Calculated properties

an extra Ru atom in amorphous Al2SiO5, charge +1, mean over cells by DD-PBE0 on r2SCAN geometries (remark: not checked against measurements; a learned potential made the glass) → barrier to migrate 10 Å from its lowest site 1.91 eV
SF$_{4}$ on bare C54-phase TiSi$_{2}$(001), coverage 0.64 per nm², reacted: split into S (on Si and Ti), 3 × F (on Ti) and F (on Si and Ti), 4 S-F bonds opened by r2SCAN+rVV10 (remark: the thin slab distorts; the surface is metastable, as it has a lower form) → shortest bond from adsorbate S to surface Ti 2.50 Å, shortest bond from adsorbate F to surface Ti 1.79 Å, shortest bond from adsorbate S to surface Si 2.23 Å, shortest bond from adsorbate F to surface Si 1.75 Å
hydrogen interstitial at the coincident-site interface joining CoAl(110) to the Si-terminated 3C-SiC(111) face, interfacial solute density of one atom per 0.90 nm², 8:11 surface cells in coincidence at 12.4°, SiC side strained by 3.1% and -3.3% by DFT (r2SCAN) (remark: not checked against measurements; an idealized interface, with no sites tried inside the SiC; the host has moments that may be an artifact; may not be fully relaxed; the interface was relaxed in a higher electronic state; includes a transfer of charge that parted faces wouldn't have) → free-surface segregation energy from an interstitial site in bulk CoAl (negative if bound) (solute on the SiC fracture surface) -2.46 eV
gas-phase dissociative ionization e⁻ + SiH2MeCl → SiH2Me⁺ + Cl + 2 e⁻ by ωB97M-V//ωB97X-D3(BJ) (remark: not checked against measurements) → thermochemical threshold energy at 0 K 12.08 eV
the aqueous cleavage of the Si-N bond of Si(NHSiH3)2F-NHSiH3 (a cluster model of silicon nitride) by OH⁻ with N(CH3)4⁺, 3 further explicit waters, etchant at 1 mol/L, its parts already together, associative path by LC-ωPBE-D3(BJ)/SMD//B3LYP-D4 (remark: this method missed its lab check; ωB97M-V's Si-N barriers are far below those from measured etch rates) → Gibbs energy barrier at 25 °C (largest rise from the reactants or any minimum reached first) 39.9 kJ/mol, log10 of the Eyring rate per bond in s⁻¹ (25 °C, 1 mol/L of preassociated etchant) 5.8
monolayer GaSe-type AlTe on a polar monolayer of α-In2Se3, 1×1 on 1×1 cells, the polar layer strained to fit, the polar layer's dipole away from GaSe-type AlTe, which lies on its sixfold side by optB86b-vdW (remark: not checked against measurements) → interlayer binding energy 20.91 meV/Å², interlayer spacing between the facing atomic planes 3.090 Å, electrostatic potential step (vacuum above minus below) -0.726 V
P21/c-phase Hf$_{0.5}$Zr$_{0.5}$O$_{2}$ with 12.5% of cation sites Gd, 6.25% of cation sites Ti and 3.12% of O sites vacant to compensate charge, zero external stress, random alloy modelled by one Hf$_{13}$Zr$_{13}$Gd$_{4}$Ti$_{2}$O$_{62}$ SQS by DFT (LDA) (remark: not checked against measurements) → shortest edge of the pseudocubic cell 5.114 Å, middle edge of the pseudocubic cell 5.187 Å, longest edge of the pseudocubic cell 5.220 Å
a-In-Zn-O (cation ratio In:Zn = 1:3), O atom (bonded to 4 Zn at 1.94 to 2.08 Å), no defects, quench #1 by HSE06 on r2SCAN geometries (remark: such values missed their lab check; a learned potential made the glass; the sign means little, as η is near 1) → quadrupole coupling C_Q of ¹⁷O -1.41 MHz